Calculated properties

Formula  Symmetry  Theory  Remark  Formation energy [eV/atom]
La2InGaO6  R-3  r2SCAN-L  doubtful: the cell isn't fully relaxed  -2.79
PbPtSeTe  Amm2  rVV10  -  -0.18